Within HISS, V_O–2H complex near the interface of a-Al2O3 on a-InGaZn4O7 (1.0 Å deep in a-InGaZn4O7, measured from interface 1) (remark: one site in one model; the glass itself may hold the carrier; the passivant doesn't stay bonded at the defect; the same calculation in HSE06 missed its lab check) is found to have an E_t − E_v (+4/+2), a-InGaZn4O7 of 2.78 eV. Within harmonic transition-state theory on optB88-vdW//rev-vdW-DF2, CNH2(a) → CNH(a) + H(a) on the Rh(111) facet (remark: the same calculation in rev-vdW-DF2 missed its lab check on barriers) is found to have a log10 k_f(200 °C) in s⁻¹ of -0.9, a log10 k_f(300 °C) in s⁻¹ of 1.4, a log10 k_f(400 °C) in s⁻¹ of 3.0 and a log10 of the site-normalized backward rate constant in s⁻¹ at unit coverages, 300 °C of 3.2. Within HISS, N_O in a-InGaZnO4 (cooling rate 270 K/ps) (fourfold O site in the pristine host, with Ga at 1.84 Å, Zn at 2.05 and 2.18 Å, and In at 2.14 Å) (remark: a learned potential made the glass; not checked against measurements, and a related check on crystals missed; a single hole may be bound too weakly; one site in one model) is found to have an effective electron correlation energy (U) of 0.43 eV. Tricarbonyl(trimethylenemethane)ruthenium adsorbed on amorphous Ta2O5 with 4.7 OH per nm² (1.27 nm² cell) was studied in r2SCAN+rVV10 (remark: one patch of a glass that a learned potential made; the slab has a lower form), where its shortest adsorbate–surface O–H distance (O of the adsorbate, H of the surface) equals 2.14 Å and its Bader charge of the adsorbate equals 0.00 e. interstitial C at the asymmetric 52.2° grain boundary (3 -4 0)/(2 -11 10) (Σ75) in fcc Cu (site ranked 37 of 70 from the most stable by a learned potential, 1.04 solute atoms per nm²) was studied in PBEsol + Landauer transport (remark: the same calculation in r2SCAN missed its lab check on pure metals' clean boundaries; may depend on the cell's size), where its RA_doped − RA_clean equals 0.080 fΩ m², its area-specific resistance equals 0.275 fΩ m², its average electron reflection coefficient equals 24.3 % and its ballistic Landauer conductance per unit area equals 0.8848 ×10¹⁵ S/m². F in-diffusion at Si-terminated NiSi2(111) (2.0 × 10¹⁴ F atoms/cm², from the preferred adsorption site to the preferred site up to 2.58 Å below the surface) was studied in r2SCAN+rVV10 on rescaled rev-vdW-DF2 geometries (remark: not checked against measurements; a whole plane shifted sideways, so it may depend on the slab's size; a lower route may have been missed), where its effective barrier for the overall process, ZPE not included equals 4.96 eV. An inhibitor layer of tris(dimethylamino)(methyl)silane (bound by SiMe(NMe2)3 + H* → SiC5H15N2* + C2H7N) on methyl-functionalized amorphous SiO2 (model of SiOCH) with 2.8 Si-CH3/nm² and 1.4 OH/nm² (1.45 nm² supercell) was studied in HSE06-D3(BJ)//r2SCAN+rVV10 (remark: r2SCAN+rVV10 missed its lab check on layers' densities and losses; another form might fill its gaps; one patch of a glass that a learned potential made; the slab may have a lower form), where its stepwise reaction energy per added molecule for a coverage increase from 0 to 0.7 molecules/nm² equals -1.29 eV and its stepwise reaction energy per added molecule for a coverage increase from 0.7 to 1.4 molecules/nm² equals 0.17 eV. the gas-phase reaction BEt3 → BHEt2 + C2H4 was studied in transition-state theory on ωB97M-V (remark: not checked against measurements), where its log10 of the high-pressure-limit rate constant in s⁻¹ at 200 °C equals -3.6, its log10 of the high-pressure-limit rate constant in s⁻¹ at 300 °C equals -0.7 and its log10 of the high-pressure-limit rate constant in s⁻¹ at 400 °C equals 1.3. The reaction HfCl4 → HfCl3* + Cl* at a full inhibitor layer of butanethiol (bound by BuSH → C4H9S* + ½ H2; 5.6 per nm²) on clean TiN(100) (1.78 nm² supercell, gas pressure 10 Pa) was studied in transition-state theory on rev-vdW-DF2//r2SCAN+rVV10 (remark: not checked against measurements; from a constrained structure, not a true saddle; other bonds change too; the inhibitors move aside, over an unknown barrier; the reference layer relaxed to a lower form; the top may be a constrained point on the way into the layer; with estimated vibrations), where its log10 k_r (reverse reaction, k_r in s⁻¹) at 250 °C equals -1.7. Within RPBE on rescaled r2SCAN geometries, a free-standing [111] nanowire (d = 0.6 nm) of Al1 Mo3 (space group Pm-3n) (modeled as a periodic Al4Mo12 cell of 16 atoms) (remark: functionals differ widely on its moments; its moments gain little, and may vanish with more k-points) is found to have a highest atom-resolved magnetic moment of 0.12 μ_B, a minimum atomic magnetic moment m_min (negative when opposite to the largest moment) of 0.00 μ_B and a net total of the atom-resolved magnetic moments (16-atom cell) of 0.47 μ_B. Within r²SCAN, Co migration by the vacancy mechanism in Ti3SiC2 (space group P63/mmc) (on Si's site, paired with a vacancy of Si) (remark: not checked against measurements; a lower path may be missing; activation energies built on it missed their lab check) is found to have a migration barrier within the (001) plane of 0.78 eV and an E_saddle,max (solute hops) − E_min (solute–vacancy pair) of 0.73 eV. Within r2SCAN + Landauer transport, Al at the Σ5 (210)[001] symmetric tilt grain boundary in fcc Ir (substituting for Ir, 6.05 solute atoms per nm²) (remark: this method missed its lab check on pure metals' clean boundaries; may not be converged) is found to have a RA_doped − RA_clean of 0.624 fΩ m², an area-specific resistance of 1.08 fΩ m², an average electron reflection coefficient of 68.9 % and a ballistic Landauer conductance per unit area of 0.6380 ×10¹⁵ S/m². gaseous [Li(OH)]2 was studied in PBE0-D3(BJ), where its Li-O bond distance, center to ligand equals 1.766 Å, its partial charge on the central Li from IAO population analysis equals 0.88 e, its Bader partial charge on the Li centre equals 0.90 e and its r(M···M) between the two central atoms equals 2.243 Å. The reaction Si(OH)(OtBu)3 → Si(OtBu)3* + OH* (Si(OH)(OtBu)3 = tris(tert-butoxy)(hydroxy)silane) on Mo (110), bare (1.12 nm² supercell) was studied in r2SCAN+rVV10 (remark: this method missed its lab check on barriers; crowded by its periodic images; the adsorbed molecule has a nearly broken bond), where its activation energy from the adsorbed state equals 0.04 eV. Al3Ir (space group P63/mmc) (r2SCAN structure) was studied in r2SCAN with spin–orbit coupling, where its mean Fermi velocity v_F equals 6.16 ×10⁵ m/s. the gas-phase reaction Si(CH3)3(N(CH3)2) → Si(CH2)(CH3)(N(CH3)2) + CH4 was studied in RPBE//PBE0-D3(BJ) (remark: the same calculation in ωB97M-V missed its lab check on main-group barriers), where its Eyring activation enthalpy at 298 K (single step) equals 315.9 kJ/mol. Within scalar-relativistic Hartree-Fock, an isolated neutral Ti–Os atom pair (lowest state found, referenced to the free atoms) (remark: not checked against measurements; lacks spin-orbit coupling, which matters here) is found to have an E_int at R = 1 Å of 133.6 eV, an E_int at R = 1.1 Å of 80.63 eV, an E_int at R = 1.2 Å of 48.51 eV, an E_int at R = 1.3 Å of 28.85 eV, an E_int at R = 1.4 Å of 17.13 eV and an E_int at R = 1.5 Å of 10.49 eV. Within HISS, aluminum substituting for gallium together with added hydrogen near the amorphous SiO2/amorphous InGaZnO4 interface (2.6 Å deep in a-InGaZnO4, measured from interface 1) (remark: one site in one model; shallow levels aren't counted) is found to have a charge state stable throughout the band gap of amorphous InGaZnO4 of 1 e. Within ωB97M-V/SMD//B3LYP-D4, the solution-phase oxidation by HO2⁻ of the Si–Si linkage in Si(OH)3–SiH2OH (a cluster mimicking silicon, with water as solvent) (3 additional explicit waters, etchant concentration 1 mol L⁻¹, via a stepwise oxidation mechanism, not the lowest route located) (remark: this method missed its lab check) is found to have a Gibbs free energy barrier at 25 °C (largest rise from the reactants or any preceding minimum) of 28.0 kJ/mol. The reaction HfCl4 → HfCl3* + Cl* at a full inhibitor layer of C6H6 (bound by C6H6 → C6H6*; 2.5 per nm²) on bare Ru(0001) (1.57 nm² cell, gas at 10 Pa) was studied in transition-state theory on r2SCAN+rVV10 (remark: not checked against measurements; the inhibitors move aside, over an unknown barrier; the product can fall back, so it assumes a further step that takes 1 s; with estimated vibrations), where its log10 of the net rate per site in s⁻¹ at 150 °C, ignoring competing reactions equals -8.5, its log10 of the net rate per site in s⁻¹ at 250 °C, ignoring competing reactions equals -9.4 and its log10 of the net rate per site in s⁻¹ at 350 °C, ignoring competing reactions equals -10.0. dissociative ionization of gas-phase ZnFBr by electron impact to give ZnBr⁺ + F + 2e⁻ was studied in CCSD(T)//ωB97X-D3(BJ) (remark: not checked against measurements), where its minimum energy thermochemically required for the reaction at 0 K equals 13.89 eV. Within r2SCAN-D4//PBE0-D3(BJ), the gas-phase reaction SiH3OH → SiH2O + H2 (remark: the same calculation in ωB97M-V missed its lab check on main-group barriers) is found to have an Eyring activation enthalpy at 298 K (single step) of 255.0 kJ/mol. A C atom (in C10H10Ru; bonded to 2 C and Ru, and to Si of the surface) of reacted RuCp2 (rearranged) on bare NiSi(010), in the setting Pnma, whose b is the shortest axis (coverage 0.89 per nm²) was studied in PBEsol ΔSCF on r2SCAN+rVV10 geometries (remark: its lab check passed, but had no case like this; the thin slab distorts; the surface is metastable, as it has a lower form; other products may be lower), where its C 1s BE (vs. E_F, one-point calibration to experiment) equals 284.66 eV. the first transition state in the aqueous cleavage of the Si-N bond of SiCl(OH)2-NHSiH3 (a cluster model of nitride with leftover Cl) by acid hydrolysis with H3O⁺ (3 further explicit waters, etchant at 1 mol/L, associative path; at this point: Si-O forms) was studied in B3LYP-D4/C-PCM, where its length of the Si–N bond to the leaving group equals 1.849 Å, its imaginary frequency (absolute value) equals 131 cm^-1, its incipient Si–O bond length equals 2.342 Å and its ∠(incoming group···central atom–leaving group) equals 175 degrees.